DFT results

Y3InAs2Te2 in R-3m / r2SCAN meta-GGA / net spin moment: 0.00 Bohr magnetons per atom
tantalum oxide Ta₄O₉ in C2/c / HSE06 hybrid DFT / theoretical E_g: 1.38 eV
V₁₄Mo₁₄O₇₆Te in P1 / HSE06 hybrid DFT / theoretical E_g: 1.74 eV
Ca6MnO8 in Fm-3m / HSE06 hybrid DFT (remark: the magnetic order is undecided) / maximum local magnetic moment: 2.76 Bohr magnetons / J_s: 0.00 T / min(E_non-FM) − E_FM: -1 meV per magnetic atom